Calculated properties

We ran optB86b-vdW on r2SCAN geometries on Ta_{Ru} in Al3Ru2 (space group I4/mmm) (Δμ_i ≤ 0 and vacancy E_f ≥ 0 as the only bounds on the rich limits, no limits from other compounds) (remark: not checked against measurements) and found that its dissolution energy of Ta from bulk Ta (Ru-rich) is 1.77 eV and its dissolution energy of Ta from bulk Ta (Al-rich) is 0.09 eV.
We ran PW6B95-D3(BJ)//ωB97X-D3(BJ) on the gas-phase reaction of RhCl3 with Si2H6 giving the oxidative-addition product Rh(SiH3)2Cl3 (remark: the same calculation in ωB97M-V missed its lab check on transition metals' reaction enthalpies; a ground state's spin is unsure; a species has a lower, rearranged form; an atom bridges the metal and another atom in the product; a species is a high-lying triplet, not what would really form) and found that its 298 K reaction enthalpy is -116.2 kJ mol⁻¹.
We ran r2SCAN+rVV10 on a parallel bilayer of GaSe-type AlSe on HfSe2 sliding from AbC AbbA to AbC BccB stacking (stacking notation starts at the bottom, capitals mark anions, common in-plane lattice imposed on the layers) (remark: not checked against measurements) and found that its lattice constant a is 3.745 Å, its biaxial strain in the HfSe2 layer is -0.10 %, its biaxial strain of the GaSe-type AlSe layer is 0.09 %, its Δ(V_vac,top − V_vac,bottom) is -59.9 mV, its half the magnitude of the change in 2D out-of-plane polarization on switching is 0.265 pC/m and its interlayer binding energy (in AbC AbbA stacking) is 15.88 meV/Å².
We ran DFT-HSE06 on the (Ge_{Si} + V_{C}) complex in 4H-carborundum (space group P63mc) (hk configuration, Si(h) and C(k) sites, total magnetic moment 1 μ_B for q = -1 and 0 μ_B for q = -2) and found that its mass-weighted displacement ΔQ between charge states -1 and -2 is 2.87 amu^½ Å and its largest shift in atomic position between the relaxed -1 and -2 charge states is 0.38 Å.
We ran DFT-r2SCAN on an O atom (bonded to 3 In and 1 Zn; 3.21 Å from the defect) at interstitial H (charge -1; as a hydroxyl; nearest metals In at 2.3 Å, Zn at 2.4 Å, In at 2.5 Å, In at 2.7 Å and In at 2.9 Å) in amorphous In-Ga-Zn oxide (In:Ga:Zn = 10:1:1) (remark: such values missed their lab check; a learned potential made the glass; it may ionize in a larger cell; metals trap two of the electrons, and in HSE06 such forms are almost never as stable as charge +1; includes a lasting rearrangement of the glass; the sign means little, as η is near 1) and found that its ¹⁷O quadrupole coupling constant (C_Q) is -2.97 MHz and its quadrupolar asymmetry is 1.
When the (Be_{Ga} + V_{N}) complex in wurtzite gallium mononitride (net charge +2 e) is calculated with DFT-r2SCAN (remark: such values missed their lab check, which had only other elements), the initial-state ΔBE(Ga 2p) w.r.t. perfect crystal (one atom at r = 3.0 Å from defect center, 3rd highest value of 3 site types at this r) is 0.79 eV, the gallium 2p initial-state chemical shift in binding energy, referenced to the perfect lattice, for the atom with the 2nd highest value among 3 distinct kinds lying 3.0 Å from the centre of the defect is 1.62 eV, the initial-state Ga 2p core-level binding energy shift relative to pristine bulk, averaged over 2 atoms at 3.0 Å from the defect center (highest value among 3 inequivalent site types at that distance) is 1.73 eV, the initial-state Ga 2p core-level binding-energy shift relative to the perfect crystal, averaged over 4 atoms 3.2 Å from the defect center is 0.55 eV, the initial-state Ga 2p core-level binding-energy shift relative to the perfect crystal, averaged over 2 atoms 3.6 Å from the defect center is 0.46 eV and the initial-state Ga 2p core-level binding-energy shift relative to the perfect crystal, averaged over 2 atoms 3.8 Å from the defect center is 0.49 eV.
We ran DFT-r2SCAN on diffusion of interstitial Mn in zirconium (space group P63/mmc) (remark: not checked against measurements; activation energies built on it missed their lab check) and found that its migration barrier E_m (∥ [001]) is 0.22 eV and its migration energy for three-dimensional diffusion is 0.35 eV.
When the (P_{Te} + H_{i}) complex in zinc blende cadmium(II) telluride (charge 0, atom: Te with 4 Cd at 2.77 to 2.87 Å, 3.9 Å from the defect) is calculated with HSE06 ΔSCF on r2SCAN geometries (remark: such values missed their lab check, which had only other elements), the Te 3d XPS chemical shift relative to the defect-free host is 0.15 eV.
We ran DFT-r2SCAN on tungsten monocarbide (space group P-6m2) (WC-type crystal, [2-1-13] tensile test, cell otherwise free to relax) (remark: past the first instability in r2SCAN) and found that its stiffness of the softest long-wavelength acoustic mode at a tensile strain of 15% is -133.1 GPa.
We ran DFT-HSE06 on a regular Si-Si bond near the interface of SiO2 on relaxed Si0.5Ge0.5(001) (0.7 Å into the Si0.5Ge0.5 from interface 2, total charge 0, reaction: Si-Si + HF → Si-F + H-Si) (remark: one path at one site in one model; not checked against measurements) and found that its activation energy of the forward reaction is 1.65 eV, its reverse barrier is 1.74 eV and its total-energy change from initial to final state is -0.09 eV.
We ran a mean-field microkinetic model on optB88-vdW//rev-vdW-DF2 (worse than guessing on published processes) on a thermal Mo(CO)6–H2–NH3 ABC ALD cycle for Mo2N on the Mo/N-terminated (001) face of β-Mo2N (doses: 10 Pa for 2 s then 100 Pa for 10 s then 100 Pa for 10 s, with 5 s purges) (remark: this model missed its lab check; the model lacks some of a nitride's states, so a lack of growth may be false; growth from the precursor alone may be false; the model has no sink for the precursor's carbon, so any that stays limits growth; saturation is unsure, as dense layers rebuild the surface; self-limited growth, off the film's composition, with solid C favoured; the amount may depend on the film's assumed reach) and found that its net number of Mo atoms deposited per unit area per cycle at 200 °C is 13 atoms/nm² and its net number of N atoms deposited per unit area per cycle at 200 °C is 13 atoms/nm².
When a single Co adatom on Ta(110) with Mg in a quarter of its top layer is calculated with transition-state theory on r2SCAN+rVV10 (remark: not checked against measurements; functionals disagree on its spin; the added element's arrangement is assumed), the Γ_hop per path in the easiest direction at 25 °C is 1.1e-07 s⁻¹, the Γ_hop per path in the easiest direction at 100 °C is 0.0010 s⁻¹, the Γ_hop per path in the easiest direction at 250 °C is 33 s⁻¹ and the Γ_hop per path in the easiest direction at 400 °C is 10000 s⁻¹.
We ran rev-vdW-DF2 on cleavage of Si2Cl6* to 2 SiCl3* on Si-terminated Mo3Si(110) at 3.0 PF3 nm⁻² precoverage (simulation cell of 1.35 nm² in the surface plane) (remark: this method missed its lab check on clean surfaces' barriers; the layer rearranges into a higher form than its reference, and a lower one may exist; only an estimate, as no saddle converged; it binds differently on the clean surface; the clean surface's value is doubtful) and found that its coverage-induced shift of the transition-state energy from its clean-surface value, both relative to the gas phase is 0.61 eV.
When the reaction Na-O + NH3 → Na-NH2 + H-O of one molecule with one Na-O bond in amorphous Na2Si2O5 (at one 2.33 Å bond picked as typical, with the attacked Na bonded to 5 O, and the leaving O to 1 Si and 3 Na at angles of 94°, 101° and 113° to the bond) is calculated with rev-vdW-DF2 on r2SCAN+rVV10 geometries (remark: barely checked against measurements; a learned potential made the glass; other bonds change too; probably about 0.2 eV too low, to judge by coupled cluster on molecules; the search is unsure in glasses with a metal; the attacked bond doesn't fully break), the transition state energy E_TS (referenced to the free gas and pristine glass) is 2.06 eV and the reaction barrier measured from the molecule's most stable state beside the bond is 2.15 eV.
When the band of the antisymmetric Al-O stretch of OH bonded to three Al (mixed with the skeletal bend at Al bonded to six O; one mode per cell) at the reacting site after the step O-SiMe3* + AlMe3 → O-AlMe2* + SiMe4 (earlier: SiMe3(NMe2) binds at O-H and loses NMe2 as HNMe2) on hydroxylated α-Al2O3(0001) surface with 15.3 bridging OH groups per nm² (lateral cell size 1.4 nm²) is calculated with r2SCAN+rVV10 (remark: not checked against measurements; the product may have lower forms; less sure, as it couples to atoms that were held), the infrared band strength per cell for out-of-plane polarisation is 10 km/mol.
When oxygen vacancy with incorporated hydrogen near the interface between amorphous Al2O3 and the amorphous InGaZnO4 beneath it (0.4 Å from interface 2 on the amorphous Al2O3 side) is calculated with DFT-r2SCAN (remark: one site in one model; the defect moves or rebonds away from this site; an unsure charge correction; a lower structure may be missing; the passivant doesn't stay bonded at the defect; its depth differs with its charge; not checked against measurements), the binding energy of H relative to a free H atom (positive if bound), Fermi level at the VBM of amorphous InGaZnO4 is 4.61 eV, the H binding energy with E_F at midgap of a-InGaZnO4 (free-atom reference, positive = bound) is 3.86 eV and the hydrogen binding energy (positive when bound, relative to the free atom) for E_F at the bottom of the conduction band of amorphous InGaZnO4 is 3.10 eV.
We ran RPBE//rev-vdW-DF2 on the reaction Ni(cyclo[C(CHCH3)CHCHCHCH])(EtCp)* → Ni(EtCp)* + cyclo[C(CHCH3)CHCHCHCH]* on Al-terminated NiAl(100) (remark: this method puts whole depositions too far uphill; a bond is so stretched that an adsorbate may be little more than its pieces) and found that its reaction energy for separately adsorbed reactants and products is -1.19 eV.
When Ge–Si bond cleavage in Ge(SiH3)(OH)2-SiH3 (a cluster model of SiGe) by HF in aqueous solution (microsolvated by 2 additional H2O, c(etchant) = 1 mol/L, direct path without an adduct) is calculated with r2SCAN-D4/SMD//B3LYP-D4 (remark: this method missed its lab check; the change with temperature is unreliable; ωB97M-V's barriers for Ge and SiGe are far above those from measured etch rates), the log10(k_Eyring/s⁻¹) per bond at 80 °C with 1 mol/L etchant is -10.5.
We ran HSE06 on r2SCAN geometries on a Zn atom (bonded to 4 O at 1.96 to 2.03 Å) in amorphous Ga-Zn oxide (Ga:Zn = 1:5) (defect-free, quenched sample 3) (remark: such values missed their lab check; a learned potential made the glass) and found that its ⁶⁷Zn quadrupole coupling constant (C_Q) is -23.6 MHz.
We ran ωB97M-V/SMD//B3LYP-D4 on the aqueous cleavage of the Si-Si bond of SiH(SiH3)2-SiH3 (a cluster model of silicon) by HF2⁻ (4 further explicit waters, etchant at 1 mol/L, associative path) (remark: this method missed its lab check) and found that its Gibbs free energy barrier at 25 °C (largest rise from the reactants or any preceding minimum) is 120.5 kJ mol⁻¹, its log10(k_Eyring/s⁻¹) per bond at 25 °C with 1 mol/L etchant is -8.3 and its decimal logarithm of the second-order Eyring rate coefficient per bond in dm³ mol⁻¹ s⁻¹ at 25 °C and infinite dilution is -8.3.
When C on O's site next to interstitial Cu in monoclinic HfO2 (space group P21/c) (charge 0, spin 1/2, on the O site with 4 Hf at a mean 2.20 Å, about C1 symmetry, nucleus: C with 1 Cu at 1.87 Å and 4 Hf at 2.20 to 2.33 Å, part of the defect and with the most spin) is calculated with r2SCAN on HSE06 geometries, the spin density integrated over the atom's Voronoi cell is 0.603 electrons.
We ran DFT-r2SCAN on an O atom (neighbours Ga at 1.84 Å (which has 4 O), Ga at 1.89 Å (4 O), Ga at 1.95 Å (5 O); 2.71 Å from the defect) at an O vacancy (charge 0; the missing O was bonded to 3 Ga; nearest metals Ga at 1.5 Å, Ga at 1.8 Å, Ga at 2.4 Å, Ga at 2.9 Å and In at 3.6 Å) in amorphous In-Ga oxide (In:Ga = 1:5) (remark: such values missed their lab check; a learned potential made the glass) and found that its ¹⁷O quadrupole coupling constant (C_Q) is 6.28 MHz and its quadrupolar asymmetry is 0.37.
When the gas-phase insertion BCl3 + SiHCl → BCl2SiHCl2 is calculated with PW6B95-D3(BJ)//ωB97X-D3(BJ), the 298 K reaction enthalpy is -190.0 kJ mol⁻¹.
We ran DFT-HSE06 on Ni_{Ti} in rutile (titanium(IV) oxide) (charge +2, spin 1, about Cs symmetry, nucleus: O with 3 Ti at 1.88 to 2.13 Å, 2.74 Å from the atom with the most spin) (remark: a lower, rearranged state exists; the ground state is unsure) and found that its isotropic part of the ¹⁷O hyperfine tensor is -5.12 MHz, its ¹⁷O dipolar hyperfine coupling T (A∥ = a_iso + 2T) is 2.39 MHz, its nuclear quadrupole coupling constant of ¹⁷O is -1.79 MHz, its η_EFG is 0.86, its spin density integrated over the atom's Voronoi cell is 0.050 electrons and its integrated s spin density inside the atomic PAW sphere is 0.002 electrons.
When the band of the Si-O stretch of OH bonded to Si (2 modes per cell) at the reacting site before the step Hf-O-H* + SiH(NMe2)3 → Hf-O-SiH(NMe2)2* + HNMe2 (earlier: HfCl4 binds at O-H and loses Cl as HCl, then H2O replaces the grafted group's Cl with OH, releasing HCl (three times)) on α-cristobalite SiO2(101) with 4.9 single silanols per nm² (1.6 nm² cell) is calculated with rev-vdW-DF2 (remark: not checked against measurements), the infrared band strength per cell for out-of-plane polarisation is 100 km/mol.
When the transition state of the gas-phase protolysis Al(CH3CH(CH3)O)(CH3)2 + N2H4 → Al(CH3CH(CH3)O)(NH2NH)(CH3) + CH4 (singlet path) is calculated with ωB97X-D3(BJ), the imaginary frequency ν‡ (absolute value) is 1478 cm^-1, the r(Al–H) for the extra bond linking the two reactants is 1.79 Å, the Mayer bond index of the additional Al–H bond joining the two reactants is 0.18 and the total Hirshfeld charge of the reactant 1 fragment is -0.01 e.
When Ti on Mg's site in MgO (space group Fm-3m) (charge 0, spin 1, about C2h symmetry, nucleus: Ti with 6 O at 2.14 to 2.19 Å, part of the defect and with the most spin) is calculated with PBEsol on HSE06 geometries, the spin density integrated over the atom's Voronoi cell is 1.597 electrons.
When gaseous PFBr (name: bromofluorophosphorus) is calculated with binary-encounter-Bethe (BEB) theory on G0W0 levels//ωB97X-D3(BJ) (remark: not checked against measurements), the total ionisation cross section σ_ion for 70 eV electrons is 8.44 Å², the total ionisation cross section σ_ion for 100 eV electrons is 8.14 Å², the total ionisation cross section σ_ion for 200 eV electrons is 6.40 Å², the total ionisation cross section σ_ion for 500 eV electrons is 3.75 Å² and the total ionisation cross section σ_ion for 1000 eV electrons is 2.27 Å².
When an O vacancy with added NH near the interface of SiO2 on the polar faces of 4H-SiC (depth 0.7 Å in a-SiO2 from interface 2, on C-face 4H-SiC (000-1)) is calculated with HISS (remark: one site in one model; one charge is only metastable; its rebonding leaves an atom further out short of a bond; the same calculation in HSE06 missed its lab check), the (0/-1) charge transition level above the VBM of 4H-SiC is 4.73 eV and the (0/-2) charge transition level above the VBM of 4H-SiC is 4.07 eV.
We ran r2SCAN on HSE06 geometries on the (Ga_{Si} + Pt_{Si}) complex in c-elemental silicon (charge 0, spin 1/2, about Cs symmetry, nucleus: Pt with 3 Si at 2.33 to 2.35 Å and 1 Ga at 2.50 Å, part of the defect and with the most spin) (remark: transition-metal guests' couplings missed their lab check; much of the isotropic part may be the PAW potential's error; the orbital term is left out, and may be large; in a test radical the isotropic part was over 25% off the all-electron value) and found that its ¹⁹⁵Pt isotropic hyperfine constant is -397 MHz.
We ran r2SCAN+rVV10 on the etch step CF3I(g) → CF3 (on 1 O) + I (on 2 Ga), with the surface's Ga-O formed, and Ga-O and Ga-O parted (CF3I breaking its C-I bond) on clean β-Ga2O3(010) surface (periodic slab with a lateral area of 1.37 nm²) (remark: not checked against measurements; the surface is metastable, as it has a lower form) and found that its ΔE_ads prior to reaction (< 0 when bound) is -0.97 eV and its energy of reaction (infinitely separated reactants to product) is -3.31 eV.
When a normal Al–O bond near the Al2O3/GaN interface on the (0001) face (1.1 Å into the amorphous Al2O3 from interface 2, the N face, (000-1), of GaN against Al2O3, total charge 0, reaction: among the atoms of Al-O + HF, a step that breaks Al-O and O-H and forms Al-O and O-H) is calculated with DFT-r2SCAN (remark: one path at one site in one model; a more direct path may be much lower; more than one step, with one saddle converged; not checked against measurements), the activation energy of the forward reaction is 2.38 eV and the reverse barrier is 1.99 eV.